Calculated properties

Q: What does PBEsol give for KAgBr2 (space group P-3m1) ((0001) in-plane biaxial strain of +1.5%)?
A: The unit-cell parameter a is 4.299 Å, the c is 7.146 Å, the ρ_calc is 4.454 g cm⁻³, the average nearest-neighbour interatomic distance is 2.978 Å, the shortest K–X distance (X in the first shell) is 3.248 Å and the longest K–neighbour distance in the first coordination sphere is 3.573 Å.

Q: What does PBEsol give for GeSi2O6 (space group C2) (-1% uniaxial strain along [001]) (remark: doubtful)?
A: The hole effective mass (harmonic mean over directions) is 3.268 m_0.

Task: estimate the WC result for HgGeO3 (space group R32) (under biaxial strain of -3% in the (0001) plane, other dimensions fixed).
Answer: calculated bandgap 0.00 eV

Q: What does MACE-MPA-0 (machine-learned potential) give for cubic magnesium germanide (with the lattice vectors of Mg2Si) (remark: without LO-TO splitting)?
A: The maximum zone-center phonon frequency (no LO-TO splitting) is 239 cm⁻¹.